According to r2SCAN, NaLiB12C2 in Pm has a computed Eg (direct) of 1.64 eV. At the r2SCAN level, Th2Pb in Pnma shows a volume per atom of 31.2 Å3/atom. In experiments on BiVO4 (pucherite, Pbcn), the density is 6.69 g/cm³. According to r2SCAN, BiVO4 in P4/nbm has a density ρ of 7.11 g/cm³ and an atomization energy per atom of 5.11 eV atom⁻¹. At the r2SCAN level, tetradymite-type Sb2Te2S in R-3m shows a volume per atom of 31.2 Å3/atom. Experimentally, CuInS2 (I-42d) has a band gap of 1.53 eV (bulk). At the r2SCAN level, chalcopyrite CuInS2 in I-42d shows a computed Eg (direct) of 0.32 eV. In the lab, LaH3 (Fm-3m) shows an optical gap of 1.87 eV. According to r2SCAN, LaH3 in P63cm has a computed Eg (direct) of 1.18 eV. At the r²SCAN+D4 level, ZnWO2Cl4 in Cm shows a hole effective mass in the lightest direction of 1.07 m0, a largest principal effective mass of holes of 15.98 m0, a VB1–VB2 splitting at the VBM of 0.11 eV and a mean in-plane effective mass of electrons me* of 1.78 m0. At the r2SCAN level, BaSn2P2 in R-3m shows a total magnetic moment per atom of 0.00 Bohr magnetons per atom. At the HSE06 level, orthorhombic BaCu2Se2 shows a formation energy per atom of -1.11 eV atom⁻¹. According to r²SCAN+rVV10, CuHfTaS5 in P21/m has a DOS effective mass of electrons mde of 1.23 m0, an effective electron mass mn* in the direction of lowest mass of 0.21 m0, an energy of the next band above the CBM at the same k-point, relative to the CBM of 0.10 eV, a DOS effective mass md* for holes of 2.03 m0, a hole effective mass in the lightest direction of 0.50 m0 and a largest principal effective mass of holes of 45.12 m0. At the r2SCAN level, LiMgSi in F-43m shows a line resistivity at 8 nm linewidth and 300 K (square cross-section, r2SCAN) of 30.0 μΩ-cm. At the PBEsol level, AgMoO3 in Pm-3m shows a total magnetic moment per atom of 0.00 Bohr magnetons per atom.